methylated amorphous SiO2 with 2.8 × 10¹⁴ Si-CH3/cm² and 1.4 × 10¹⁴ OH/cm² (SiOCH model), reaction MoOF4 → MoOF3* + F* (opening one of the surface's Si-O bonds), surface cell area 1.45 nm² by r2SCAN+rVV10 (remark: this method missed its lab check on barriers; a higher saddle may lie on the way; one patch of a glass that a learned potential made; the slab may have a lower form) => activation barrier relative to the adsorbed state 1.05 eV, transition-state energy referenced to the reactants at infinite separation 0.14 eV
HfO2(-111) (monoclinic, chlorinated surface, 9.2 Cl/nm²), reaction Hf(acac)* + 3 Cl* → Hf vacancy + HfCl3(acac)(g) at a top Hf atom (originally bonded to 4 O and 3 Cl), 1.31 nm² supercell by HSE06-D3(BJ)//r2SCAN+rVV10 (remark: not checked against measurements; includes the strain of a crowded layer; may include a rearrangement of the surface) => desorption energy (E_des) of the etch product 2.36 eV
N2 on Ru(0001) with 11.8 preadsorbed F atoms per nm², supercell area of 1.02 nm² by rev-vdW-DF2 => shortest N–Ru bond length between adsorbate and surface 2.04 Å, intramolecular N–N bond length of the adsorbed species 1.11 Å
InGaZnO4 in the amorphous phase, Zn atom (neighbours O at 1.93, 1.97, 2.01 and 2.10 Å; nearest metal Zn at 3.05 Å; 4.52 Å from the defect) at an O vacancy holding one H (charge 0; as H on metal; the missing O was bonded to 2 Ga and 1 Zn; nearest metals Ga at 1.9 Å, Zn at 2.5 Å, Ga at 2.9 Å, Ga at 3.0 Å and In at 3.6 Å) by r2SCAN (remark: not checked against measurements; a learned potential made the glass; the isotropic part lacks core polarization; this form is never the stable one in HSE06) => ⁶⁷Zn isotropic hf coupling 12.8 MHz, smallest-magnitude principal value of the ⁶⁷Zn hyperfine tensor 11.8 MHz, ⁶⁷Zn HFC tensor principal value of intermediate magnitude 12.5 MHz, principal ⁶⁷Zn HFCC (largest in magnitude) 14.2 MHz
diamond cubic elemental silicon, antimony substitutional complexed with the chlorine interstitial (Sb_Si–Cl_i), charge 0, atom: Cl with 1 Si at 2.08 Å and 1 Sb at 2.69 Å, part of the defect by PBEsol ΔSCF on r2SCAN geometries (remark: such values missed their lab check, which had only other elements; one k-point can split like atoms by about 0.3 eV) => Cl 2p binding energy minus that of interstitial chlorine in charge state +1 -1.35 eV
reaction Mo(N(CH3)2)* → Mo* + N(CH3)2* on Mo(110) precovered with 10.7 O per nm², supercell area of 1.12 nm² by r2SCAN+rVV10//rev-vdW-DF2 (remark: the same calculation in rev-vdW-DF2 missed its lab check on clean surfaces' barriers; the layer rearranges into a higher form than its reference, and a lower one may exist; the layer has a lower arrangement that the search missed; the barrier may be too high, as the path starts above the reactants' lowest state) => activation energy from the adsorbed reactant 1.56 eV
bare W(110) surface, iodoethane adsorbed, surface cell area 1.13 nm² by rev-vdW-DF2//r2SCAN+rVV10 (remark: this method missed its lab check on desorption) => adsorption energy for molecular (undissociated) adsorption, negative if favourable -1.33 eV
aqueous Si(OSiH3)2F-OSiH3 + H3PO4 + H3O⁺ reaction (Si–O cleavage, SiO2 cluster model), 3 additional explicit water molecules, 1 M preassociated etchant, associative pathway by LC-ωPBE-D3(BJ)/SMD//B3LYP-D4 (remark: this method missed its lab check) => Gibbs free energy barrier at 25 °C (largest rise from the reactants or any preceding minimum) 57.1 kJ/mol, base-10 logarithm of the per-bond Eyring rate in s⁻¹ at 25 °C and a pre-associated etchant concentration of 1 mol L⁻¹ 2.8
gas-phase dissociative electron attachment e⁻ + RuMe3 → RuMe2⁻ + CH3 by r2SCAN-D4//ωB97X-D3(BJ) (remark: not checked against measurements; a ground state's spin is unsure) => thermodynamic energy threshold E_thr at 0 K 1.69 eV
subsurface interstitial O under the Cu(111) surface, the most weakly bound atom of an adsorbed layer of 5.9 O atoms/nm² (3 per cell), with the others left on the surface, most stable site 2.15 to 4.3 Å deep by r2SCAN+rVV10 on rescaled rev-vdW-DF2 geometries (remark: the same calculation in rev-vdW-DF2 missed its lab check on pure metals; metastable, as a structure with another adatom moved lies lower) => energy with respect to surface-adsorbed O 1.62 eV
GeS2 glass, reaction Ge-S + H2O → Ge-OH + H-S of one molecule with one Ge-S bond, one bond selected for low ETS, r = 2.15 Å, CN(attacked Ge) = 3 S, CN(leaving S) = 2 Ge, θ(Ge–S–Ge) = 105° by r2SCAN+rVV10 (remark: barely checked against measurements; a learned potential made the glass; probably about 0.2 eV too low, to judge by coupled cluster on molecules; the attacked bond doesn't fully break) => energy of the activated complex relative to the free gas and the bare glass -0.29 eV, activation energy Ea from the lowest-energy pre-reaction state at the bond 1.15 eV